{"formula": "Cr5Si(100) surface", "sg": "Cmmm", "xc": "r2SCAN", "work function [eV]": 4.83}
{"formula": "CsNa2BN2", "sg": "I4/mmm", "case": "gap: own, wavelength: 450, height: 90", "xc": "r²SCAN, with independent particles", "highest principal refractive index at 450 nm": 2.17}